Computed values

crystal & case & theory & remark & ⁹¹Zr quadrupole coupling constant C$_Q$ [MHz] & Voronoi spin population of the atom [electrons] \\
\hline
monoclinic ZrO$_2$ & pair made of an Al atom occupying a Zr lattice site and a Si atom occupying a Zr lattice site, charge 0, spin 1/2, about C1 symmetry, nucleus: Zr with 7 O at 2.04 to 2.36 Å, 2.16 Å from the atom with the most spin & DD-PBE0 on HSE06 geometries & a lower, rearranged state exists & 29.9 & -0.004 \\